Calculated properties

Within r2SCAN+rVV10, PbO in Cmce, #64 is found to have a calculated band gap Eg of 2.0 eV. In experiments on PbO (α, P4/nmm), the band gap is 1.96 eV (direct).

Cu2Br3 in Cc, #9 was studied in DFT-HSE06, where its calculated band gap Eg equals 0.0 eV.

Within DFT-HSE06, Pd6Sr2Ge in P-3m1, #164 is found to have a calculated band gap Eg of 0.0 eV.

CuLi2Rb3F9 in P-3m1, #164 was studied in DFT-HSE06, where its calculated band gap Eg equals 0.0 eV.

K2TiSeS2 in Cmcm was studied in DFT-HSE06, where its calculated band gap Eg equals 1.9 eV.

AuPd2Ba2 in Immm, #71 was studied in DFT-r2SCAN, where its calculated band gap Eg equals 0.0 eV.

C5H6AgNO3 in P21 was studied in DFT-HSE06, where its calculated band gap Eg equals 4.9 eV.

Within DFT-r2SCAN, SrGaF6 in R-3m is found to have a calculated band gap Eg of 0.0 eV.

Within DFT-HSE06, PuPd2O6 in P-31m, #162 is found to have a calculated band gap Eg of 2.8 eV.

Within DFT-HSE06, HoLa2Rb3Te6 in C2/m, #12 (remark: 4f levels left out) is found to have a calculated band gap Eg of 2.1 eV.

Within DFT-HSE06, La3PO3 in C2/m is found to have a calculated band gap Eg of 1.9 eV.

SnNiF4 in C2/c, #15 was studied in r2SCAN+U, where its calculated band gap Eg equals 4.1 eV.